First-principles data

Crystal; Space group; System; Functional; Remark; Result; experiment
Hg5S2Te3(100) slab; #119; 6.7-Å-thick slab; r2SCAN; doubtful: the cell's symmetry or starting geometry may have kept it from a lower structure; electron affinity (EA) 4.62 eV; -
LaP2Rh2; #139; -; r2SCAN; -; density of states within about 0.2 eV of the Fermi energy 0.400 states/eV per atom; -
CoNbTi2; #65; -; PBEsol; -; compression modulus 164 GPa; -
NiO2Rb3; #136; substitutional rhodium on the nickel site (RhNi), on 1 of 4 sublattice sites; BEEF-vdW; -; "total spin moment per cell 4.999 μ_B; largest local magnetic moment (spin contribution) 1.323 μ_B"; -
La5Ag4Sn; P4/mmm; -; PBEsol; -; density of states within about 0.2 eV of the Fermi energy 1.046 states/eV per atom; -
As2BaGeO8; #12; neutral germanium self-interstitial (Ge_i), simulation box of 36 atoms; r2SCAN; -; "theoretical largest spacing between adjacent energy levels near the Fermi level 2.466 eV; theoretical electronic gap between occupied and empty levels 2.466 eV"; -
CaNSnY2; #123; neutral interstitial boron atom (B_i), 30-atom supercell, elemental reference states; r2SCAN+D3(BJ); -; formation energy 1.18 eV; -
SnPt2S2Se4; C2/m; neutral Sn-on-Pt antisite, 27-atom cell; rVV10; doubtful: the average over energy may be far from the value at the Fermi level itself, and can even change the other way; density of states within about 0.4 eV of the Fermi energy 0.161 states/eV per atom; -
AsGa6In2Se7; #1; middle pair; PBEsol+D3(BJ); doubtful: it includes the strain energy of another functional's geometry; pair binding energy (negative = bound) 0.104 eV; -
Mg2Zn3S4Se; Imm2; (100) surface, 7.8 Å film; HSE06; -; theoretical band gap 3.52 eV; -
CoFeNiPt(11-20) slab; #160; 7.8-Å-thick slab; PBEsol; -; surface energy per unit area 2.32 J m⁻²; -
CuTiGe; Pnma; (010) surface, 3.8 Å film; r2SCAN+SOC; -; density of states within about 0.2 eV of the Fermi energy 0.904 states/eV per atom; -
Ru2Co2NiAl5; R-3m; -; PBEsol; -; "density of states within about 0.2 eV of the Fermi energy 0.206 states/eV per atom; Hill-averaged shear modulus GH 122.8 GPa; VRH Young's modulus 305.8 GPa; C11 369.0 GPa; C12 119.4 GPa; C13 110.7 GPa"; -
LuO6ScY2(11-20) slab; #187; 5.4-Å-thick slab; HSEsol+SOC; doubtful: it includes the strain energy of another functional's geometry; surface energy per unit area 1.48 J m⁻²; -
BaMgPH; P4/nmm; -; PBEsol; -; average volume per atom 21.3 Å3/atom; -
CdMgTe4Zn2; #160; neutral cadmium on the zinc site (CdZn) (site 1 of 2), simulation box of 32 atoms; HSE06; -; "theoretical largest spacing between adjacent energy levels near the Fermi level 1.869 eV; theoretical electronic gap between occupied and empty levels 1.869 eV"; -
La3Sn4Y; #8; -; MACE-MPA-0 (machine-learned potential); -; average volume per atom 31.2 Å3/atom; -
GaIn2N3; #157; neutral indium vacancy (VIn) (site 2 of 2), 36-atom supercell, elemental reference states; MACE-MPA-0 (machine-learned potential); -; formation energy 3.99 eV; -
FeKMo2O8; #147; neutral molybdenum vacancy (VMo), simulation box of 36 atoms; DD-RSH-CAM; -; "theoretical largest spacing between adjacent energy levels near the Fermi level 5.093 eV; theoretical electronic gap between occupied and empty levels 5.093 eV; total spin moment per cell 15 μ_B; largest local magnetic moment (spin contribution) 4.417 μ_B"; -
Rh7Ru; #225; -; vdW-DF3-opt1; -; density of states within about 0.4 eV of the Fermi energy 1.322 states/eV per atom; -
BPd2; #58; -; MVS; -; density of states within about 0.4 eV of the Fermi energy 0.255 states/eV per atom; -
GePt3Si2Ti3; #44; substitutional vanadium on the titanium site (site 1 of 2), on 1 of 12 sublattice sites; HSE06; doubtful; theoretical largest spacing between adjacent energy levels near the Fermi level 0.962 eV; -
C4Hf2NbW(010) slab; #12; 6.3-Å-thick slab; r2SCAN+SOC; -; workfunction 3.69 eV; -
FeIr2Ni8; #12; -; PBEsol; without LO-TO splitting; highest-frequency Γ mode without LO–TO splitting 272 cm-1; -
Fe3RuTa2(10-10) slab; #194; 4.1-Å-thick slab; PBEsol; -; surface energy per unit area 3.31 J m⁻²; -
Al3As2P; #5; -; r2SCAN; -; electron effective mass 0.30 mₑ; -
In3NAsSb; Cm; -; PET-OMAD-S (machine-learned potential); -; compression modulus 58 GPa; -
Ni2Pt(001) slab; #63; 9.2-Å-thick slab; PBEsol; -; total magnetic moment per atom 0.60 Bohr magnetons per atom; -
Ge3Rh5; #55; -; SevenNet-0 (machine-learned potential); -; formation energy per atom -0.50 eV atom⁻¹; -
ScCuIn; P-62m; (10-10) surface, 19.0 Å film; HSE06; -; workfunction 3.76 eV; -
ZrSe2; P63mc; Te substituting for Se (site 2 of 2), 1 in 16; HSE06+D3(BJ); -; "theoretical largest spacing between adjacent energy levels near the Fermi level 0.649 eV; theoretical electronic gap between occupied and empty levels 0.649 eV"; undoped ZrSe2 (P-3m1): optical gap 1.2 eV (nominal composition, actually Se-deficient, optical measurements)
Ti2MoSb; P4/mmm; Ag substituting for Ti, 1 in 16; AM05; -; density of states within about 0.4 eV of the Fermi energy 0.728 states/eV per atom; -